1. Si, Ga on a lattice site complexed with Li in an interstitial position (Ga_Si–Liᵢ), q = 0, C3v: RPBE at r²SCAN's lattice length of the Li–Ga bond at the defect center in a supercell of 64 lattice sites with single-k-point sampling 2.399 angstrom